Computed values

[r2SCAN] tetragonal Ba2SbO4 [I4/mmm]: plasma frequency = 2.99 eV, rms Fermi velocity = 7.98 ×10⁵ m/s, resistivity times mean free path = 43.7 ×10⁻¹⁶ Ω m², lowest plasma frequency = 0.20 eV, highest plasma frequency = 3.66 eV, resistivity times mean free path along best axis = 29.2 ×10⁻¹⁶ Ω m²